DFT results

vdW-DF-cx run on MoF5 (molybdenum pentafluoride) [C2/m] finished: magnetic moment = 0.0 Bohr magnetons per atom
revPBE run on body-centered cubic tantalum finished: magnetic moment = 0.0 Bohr magnetons per atom
DFT-LDA run on HfRh [Pm-3m] finished: magnetic moment = 0.0 Bohr magnetons per atom
optB88-vdW run on GdScS3 [Pnma] (remark: in its own antiferromagnetic order) finished: magnetic moment = 0.0 Bohr magnetons per atom
B3LYP run on Ba3Cr2O8 [R-3m] (remark: in its own antiferromagnetic order) finished: magnetic moment = 0.0 Bohr magnetons per atom
DFT (PBE) run on NiLa3 [Pnma] finished: magnetic moment = 0.0 Bohr magnetons per atom
r2SCAN+D3 run on IrSi3 (iridium trisilicide) [P63mc] finished: magnetic moment = 0.0 Bohr magnetons per atom
r2SCAN0 run on EuGa2Se4 [Fddd] finished: magnetic moment = 0.0 Bohr magnetons per atom
rVV10 run on Rh2Si [Pnma] finished: magnetic moment = 0.0 Bohr magnetons per atom
SCAN run on CrSc3O6 [R-3] finished: magnetic moment = 0.3 Bohr magnetons per atom
BEEF-vdW run on alpha-uranium disilicide (remark: in its own antiferromagnetic order) finished: magnetic moment = 0.0 Bohr magnetons per atom
revPBE+D3 run on Co3Nb [P63mc] finished: magnetic moment = 0.5 Bohr magnetons per atom; vs lab value: Co3Nb (C15, Fd-3m): saturation moment per atom = 0.128 μB
revTPSS run on YNi2B2C (yttrium nickel borocarbide) [I4/mmm] finished: magnetic moment = 0.0 Bohr magnetons per atom
revPBE run on pyrite-type rhodium diselenide finished: magnetic moment = 0.0 Bohr magnetons per atom
HSE06+D3 run on Ru2VGe [Fm-3m] (remark: in its own antiferromagnetic order) finished: magnetic moment = 0.0 Bohr magnetons per atom
vdW-DF2 run on BaMnF4 (barium manganese fluoride) [Cmc21] (remark: in its own antiferromagnetic order) finished: magnetic moment = 0.0 Bohr magnetons per atom